Computed values

| compound | symmetry | case | theory | remark | minimum Griffith mode-I fracture toughness over crack-front directions [MPa m^0.5] | maximum Griffith mode-I fracture toughness over crack-front directions [MPa m^0.5] |
|---|---|---|---|---|---|---|
| BN | F-43m | cleavage on the (110) plane | r2SCAN | this method missed its lab check; leaves out plastic flow and lattice trapping | 2.25 | 2.37 |